Simulation summary

Formula	System	Method	Remark	Isotropic HFCC for ¹³C [MHz]	b(¹³C) (where A∥ = a + 2b) [MHz]
cubic diamond (carbon)	magnesium–vacancy pair, charge +1, spin 3/2, about C2h symmetry, nucleus: C with 3 C at 1.48 to 1.52 Å and 1 Mg at 2.10 Å, 2.79 Å from the atom with the most spin, mean of 4 alike	r2SCAN on HSE06 geometries	a state with opposed spins is lower; the ground state is unsure; in a test radical the isotropic part was over 25% off the all-electron value	36.6	11.8